At the r2SCAN+rVV10//rev-vdW-DF2 level, the decomposition of surface-bound CH₂CHCHC to surface-bound CHCHCHC and hydrogen adatom on Ru(101̄1) (remark: the same calculation in rev-vdW-DF2 missed its lab check) shows an activation energy (Ea) relative to the adsorbed reactant state of 0.40 eV.